Calculated properties

Calculations on V3O5 (space group P-1) with r²SCAN+U yield a second-order elastic constant C24 of 29.6 GPa, a second-order elastic constant C25 of -9.7 GPa, a second-order elastic constant C26 of -2.0 GPa, a second-order elastic constant C34 of -13.3 GPa, a second-order elastic constant C35 of -0.2 GPa and a second-order elastic constant C36 of -2.5 GPa.
Calculations on Y3PdAl2 (space group P4/mmm) with DFT (r2SCAN) yield an unscreened intraband plasma energy of 3.39 eV, a lowest of the three principal unscreened plasma energies of 3.02 eV, an energy of the lowest plasmon mode of 12.91 eV, a −ε1/ε2 at 633 nm of 0.03, a solar absorptance of an opaque sample of 43 % and a T_lum (film thickness 10 nm) of 21 %.
Calculations on orthorhombic CaIrGa4 (space group #63) with DFT (r2SCAN) yield an iridium 5d occupation number per atom of 8.2, an iridium 5d band centre (filled states only, Fermi level at zero) of -2.87 eV, a gallium 4s occupation number per atom of 1.2, a gallium 4s band centre (filled states only, Fermi level at zero) of -6.21 eV, a gallium 4p occupation number per atom of 2.1 and a gallium 4p band centre (filled states only, Fermi level at zero) of -3.33 eV.
Calculations on orthorhombic La12Co5In (space group #71) with DFT (r2SCAN) yield a magnetization M of 0.04 Bohr magnetons per atom.
Calculations on orthorhombic CaGa2Al4 (space group #65) with DFT (r2SCAN) yield a reflectivity for light of wavelength 450 nm of 71 %, a reflectivity for light of wavelength 550 nm of 64 %, a reflectivity for light of wavelength 633 nm of 64 % and a reflectivity for light of wavelength 650 nm of 65 %.
With DFT (r2SCAN), we obtain for monoclinic FeIr2Cu (space group #12) a mean Fe Bader volume of 10.1 Å^3, a mean Ir Bader volume of 16.2 Å^3 and a mean Cu Bader volume of 10.7 Å^3.
Calculations on orthorhombic MgAu2Sn (space group #63) with DFT (r2SCAN) yield a lightness (L*) of 92, a CIELAB a* of 0.00, a CIE b* of 2 and a CIELAB chroma of 2.
With DFT (r2SCAN), we obtain for monoclinic Li2Cr2TiS6 (space group #12) a hull distance of 7 meV atom⁻¹, a cohesive energy (E_coh) of 4.30 eV atom⁻¹ and a density ρ of 3.14 g cm⁻³.